DFT results

With LAK on r2SCAN geometries, we obtain for an H atom (neighbours Ga at 1.62 Å (which has 3 O), Ga at 2.16 Å (5 O); nearest O at 2.55 and 2.60 Å) at an O vacancy holding one H (charge +1; as H on metal; the missing O was bonded to 2 In and 2 Ga; nearest metals Ga at 1.9 Å, Ga at 2.2 Å, In at 2.4 Å, In at 2.4 Å and Zn at 3.5 Å) in amorphous In-Ga-Zn oxide (In:Ga:Zn = 2:3:1) (remark: such values missed their lab check, which had only other elements; a learned potential made the glass) a ²H quadrupole coupling constant C_Q of 0.072 MHz and an EFG asymmetry parameter η of 0.03.
With optB88-vdW on rev-vdW-DF2 geometries, we obtain for an ordered monolayer of the carboxylic acid C7HF5O2 (R-COOH → RCOO* + ½ H2, R = pentafluorophenyl) on bare NiAl(110) (remark: this kind of calculation missed its lab check) a packing density with the lowest energy per molecule among 2.89, 3.46 and 4.33 of 4.33 molecules/nm².
Calculations on the reaction O-H* + Si(OEt)4 → O-Si(OEt)3* + EtOH (first ligand exchange) on amorphous InGaZnO<sub>4</sub> with 6.9 OH groups per square nanometer (1.16 nm² simulation cell) with RPBE//r2SCAN+rVV10 (remark: r2SCAN+rVV10 missed its lab check on barriers; a more strongly bound state lies off this path; one patch of a glass that a learned potential made) yield an E<sub>a</sub>,fwd, largest local-minimum-to-saddle rise of 1.21 eV.
With DFT-PBEsol, we obtain for the band of the antisymmetric Ge-Cl stretch of Cl bonded to Ge (2 modes per cell) at the reacting site after the step GeCl4(g) → GeCl3* + Cl* (at two bonded surface atoms (bare Si and bare Si)) on H/Si(110) (H-capped everywhere but the reacting site) (slab model with a cell area of 1.3 nm²) (remark: the product may have lower forms) a bond length averaged over the stretching bonds of 2.164 Å.
Calculations on the aqueous cleavage of the In-O bond of In(OH)2(H2O)-OIn(OH)2(H2O) (a cluster model of In2O3) by H3PO4 (3 further explicit waters, etchant at 1 mol/L, a path on which the metal first binds the new group) with LC-ωPBE-D3(BJ)/SMD//B3LYP-D4 (remark: this method missed its lab check; the change with temperature is unreliable; the metal has fewer neighbors than in many solids, so may react far more easily than its film; the metal may hold too few waters; ωB97M-V's barriers on metals are below measured ones; forms with a further bridge, which can be much lower, were left out) yield a log10 of the reaction rate per bond in 1/s from the Eyring equation at 80 °C with 1 M etchant of 5.5 and a log10 of the reaction rate per bond in 1/s from the Eyring equation at 160 °C with 1 M etchant of 6.8.
Calculations on interstitial hydrogen in amorphous indium lanthanum oxide (In:La = 5:1) (in charge state -1, bonded as H–O(In)2(La) with O–In 2.12, 2.28 Å and O–La 2.70 Å, next O 1.89 Å from H) with DFT (r2SCAN) (remark: a learned potential made the glass; this method's wavenumbers just missed their lab check) yield an O-H stretching vibration wavenumber without anharmonic correction of 3504 cm⁻¹, an O–H bond distance of 0.975 Å and a net Bader charge of H of 0.56 e.
Calculations on S on N's site next to Sc on Al's site in wurtzite AlN (P63mc) (charge 0, spin 1/2, about Cs symmetry, nucleus: Al with 4 N at 1.85 to 1.95 Å, 2.81 Å from the atom with the most spin) with hybrid DFT (HSE06) yield a ²⁷Al C<sub>Q</sub> of 3.44 MHz, an EFG asymmetry parameter η of 0.30, a net spin within the atom's Voronoi cell of 0.016 electrons, a PAW-sphere s spin population of the atom of 0.001 electrons and an atomic d spin population ρ<sub>d</sub> (PAW sphere) of 0.005 electrons.
Calculations on the product complex of the gas-phase ligand exchange Rh(hfac)(CO)2 + Al(CH3)2Cl → RhCl(CO)2 + Al(hfac)(CH3)2 (singlet; hfac: hexafluoroacetylacetonate) with ωB97X-D3(BJ) yield a ΔS(298 K, 1 bar) relative to separated reactants of -193.7 J/(mol K), a Rh–Al bond length (additional bond between the reactants) of 2.50 Å, a Rh-Al MBO (additional reactant–reactant bond) of 0.35, a Rh–C bond length (additional bond between the reactants) of 2.12 Å, a Rh-C MBO (additional reactant–reactant bond) of 0.74 and a net Hirshfeld charge on the first reactant moiety of 0.08 e.